DFT results

compound & symmetry & system & theory & remark & result \\
\hline
baddeleyite (zirconium(IV) oxide) & - & Cu substituting for Zr (Cu_Zr), charge -3, atom: Zr with 7 O at 1.95 to 2.32 Å, 4.1 Å from the defect & r²SCAN ΔSCF & such values missed their lab check, which had only other elements; less sure, as charge may have moved towards the hole & Zr 3d core-level binding energy shift from the defect-free crystal -0.91 eV; screening contribution to the Zr 3d binding-energy shift with respect to the pristine crystal -0.11 eV \\
HfZrO4 & Pc & C on O's site next to Si on Hf's site, polar orthorhombic phase, Hf and Zr in alternate (001) planes, charge -2, on the O site with 2 Hf at 2.13 to 2.25 Å and 2 Zr at 2.13 to 2.26 Å, atom: Zr with 6 O at 2.11 to 2.40 Å and 1 C at 2.17 Å, 2.2 Å from the defect & HSE06 ΔSCF on r²SCAN geometries & such values missed their lab check, which had only other elements & Zr 3d core-level binding energy shift from the defect-free crystal -1.42 eV \\
o-Hf0.5Zr0.5O2(100) on a-SiO2 & - & Zr atom (bonded to 6 O at 2.04 to 2.36 Å; 2.1 Å from the defect's centre; 6.3 Å into the orthorhombic Hf0.5Zr0.5O2 from the interface) at an O vacancy (charge 0; 5.7 Å into the orthorhombic Hf0.5Zr0.5O2 from the interface) in a stack & r²SCAN ΔSCF on HSE06 geometries & atoms' shifts narrowly missed their lab check; one small model of the interface; the alloy is an ordered stand-in & core-level Zr 3d binding-energy shift (relative to the mean line inside the orthorhombic Hf0.5Zr0.5O2 without the defect) -0.89 eV \\